Computed values

At the DFT-r2SCAN level, Ba₃Ta₂CrO₉ (P3̄m1, No. 164) (-2% [0001] uniaxial strain) shows a cell volume per atom of 13.2 Å^3/atom.